Simulation summary

At the r²SCAN level, a Li interstitial defect (Li$_{\mathrm{i}}$) in MnCuAs (copper manganese arsenide) (space group Pnma, orthorhombic) (remark: may include the filling of a band, with the framework broken) shows a binding energy for single-Li insertion of -1.04 eV.

According to band alignment (HSE06, as a correction to r2SCAN+rVV10), the (001) surface of Bi2O2Se (space group I4/mmm) (against: CdTe) (remark: about 1.2 eV less on a face of like energy) has a HSE06 hole injection barrier from CdTe of 0.10 eV.

According to r²SCAN, Mn2VGa (space group Fm-3m) has a lowest antisite pair formation energy of 0.18 eV.

According to HSE06, RaTaO$_2$N (space group P4/mmm, tetragonal) has a calculated bandgap of 1.4 eV.

At the the study of doping limits (r2SCAN, against HSE06's band edges) level, Bi$_{14}$Mo$_5$O$_{36}$ (space group C2, monoclinic) shows a p-type Fermi-level pinning energy above the valence-band maximum of 1.64 eV.

According to r²SCAN, NbW$_2$B$_4$(017) surface (space group Immm, orthorhombic) has a surface energy γ of 2.7 J/m².

At the r²SCAN level, ScSe$_2$ (space group C2/m, monoclinic) shows a calculated bandgap of 0.4 eV.

According to r²SCAN, the (010) surface of LaRuSn2 (space group Cmcm) has a surface energy γ of 0.8 J/m².